In experiments on Au4Al (cubic, P4132), the density is 16.2 g/cm³.
Task: estimate the DFT (r2SCAN) result for cubic Au₄Al (F4̄3m, cubic).
Answer: crystal density 15.74 g cm⁻³, energy relative to competing phases 83 meV per atom, atomization energy per atom 3.59 eV per atom and DOS(EF) 0.26 per eV per atom

Q: What does DFT-PBE give for orthorhombic HfMoSi (Pnma, orthorhombic) (NSP calculation)?
A: The crystal density is 10.06 g cm⁻³, the atomization energy per atom is 6.46 eV per atom and the DOS(EF) is 0.44 per eV per atom.

Q: What does DFT-PBE give for tetragonal CaCrN₂ (P4/nmm, tetragonal)?
A: The crystal density is 4.00 g cm⁻³, the energy relative to competing phases is 104 meV per atom, the atomization energy per atom is 4.92 eV per atom and the DOS(EF) is 0.24 per eV per atom.

Task: estimate the DFT (r2SCAN) result for cubic K₃VO₄ (P2₁3, cubic).
Answer: crystal density 2.73 g cm⁻³, energy relative to competing phases 17 meV per atom and atomization energy per atom 4.68 eV per atom

As measured, MnTe (P63/mmc) has a cohesive energy of 585 kJ/mol (heats of formation). As measured, MnTe (hexagonal, P63/mmc) has a density of 6 g/cm³ (298 K).
Q: What does r²SCAN+rVV10 give for monoclinic MnTe (P2₁/m, monoclinic)?
A: The crystal density is 5.17 g cm⁻³, the energy relative to competing phases is 43 meV per atom and the atomization energy per atom is 3.51 eV per atom.

Q: What does r²SCAN+rVV10 give for monoclinic ordered HfBr₁.₅Cl₁.₅ (Cm, monoclinic)?
A: The crystal density is 5.35 g cm⁻³, the energy relative to competing phases is 43 meV per atom and the atomization energy per atom is 4.46 eV per atom.

Task: estimate the DFT (r2SCAN) result for PbAuF3 (Pnma).
Answer: crystal density 8.76 g cm⁻³, energy relative to competing phases 137 meV per atom and atomization energy per atom 3.51 eV per atom

Q: What does DFT (r2SCAN) give for PmMg16Al12 (I-43m)?
A: The crystal density is 2.47 g cm⁻³, the energy relative to competing phases is 6 meV per atom and the DOS(EF) is 0.43 per eV per atom.

Task: estimate the DFT (r2SCAN) result for PmCuSi (P-62m).
Answer: crystal density 6.79 g cm⁻³, energy relative to competing phases 155 meV per atom and DOS(EF) 0.15 per eV per atom

Q: What does DFT (r2SCAN) give for triclinic KPd₄S₈ (P1̄, triclinic)?
A: The crystal density is 3.46 g cm⁻³, the energy relative to competing phases is 75 meV per atom, the atomization energy per atom is 3.57 eV per atom and the DOS(EF) is 0.33 per eV per atom.

Task: estimate the r²SCAN+rVV10 result for rhombohedral RbSc(CO₃)₂ (R3̄m, rhombohedral).
Answer: crystal density 3.20 g cm⁻³ and atomization energy per atom 6.06 eV per atom

Task: estimate the r²SCAN+rVV10 result for orthorhombic LiBaYSe₃ (Cmcm, orthorhombic).
Answer: crystal density 4.97 g cm⁻³ and atomization energy per atom 4.85 eV per atom